Simulation summary

[r²SCAN with HSE06 band edges] Si(111)/TiSi₂ interface, with segregated Sc (remark: this method failed its lab check): Ec − EF at the interface = 0.34 eV, EF − Ev at the interface = 0.78 eV
[r²SCAN+rVV10 with HSE06 band edges] Ti₂O(011̄1)/Cu₂ZnGeSe₄(001) (remark: this method failed a lab check: a barrier's change between two metals on one substrate): Ec − EF at the interface = 0.37 eV, EF − Ev at the interface = 0.42 eV
[r²SCAN with hybrid band edges] GaN covered by Tm₀.₈Y₀.₂O₁.₅ (remark: a learned potential made the glass; this method failed a lab check: barrier for electrons; 4f levels left out): conduction band offset ΔEc (positive if lower in GaN) = 1.175 eV
[r²SCAN+rVV10 with HSE06 band edges] P63/mmc Co(10-10) on P4/nmm SrHCl(001) (remark: this method failed a lab check: a barrier's change between two metals on one substrate): Ec − EF at the interface = 1.90 eV, EF − Ev at the interface = 3.15 eV
[r²SCAN with HSE06 band edges] H-terminated diamond(001)/Mo₂N interface (remark: this method failed its lab check): Ec − EF at the interface = 4.83 eV, EF − Ev at the interface = 0.46 eV
[r²SCAN with HSE06 band edges] VRh on β-Ga2O3(100) (remark: this method failed its lab check): Ec − EF at the interface = 0.44 eV, EF − Ev at the interface = 3.75 eV
[r²SCAN+rVV10 with HSE06 band edges] Be(0001) on Al2O3(0001) (corundum structure): Ec − EF at the interface = 5.15 eV
[r²SCAN with HSE06 band edges] AlN(0001)/ScNi₂ interface (remark: this method failed its lab check): Ec − EF at the interface = 3.04 eV, EF − Ev at the interface = 2.57 eV